Computed values

Crystal & System & Method & Nearest-neighbor C–P distance [Å] & Nearest-neighbor C–In distance [Å] & d(C–In) for the 2nd closest In atom [Å] \\
\hline
zinc-blende InP & interstitial C, charge-neutral, N↑ − N↓ = 2 & HSE06 & 1.69 & 2.18 & 2.21 \\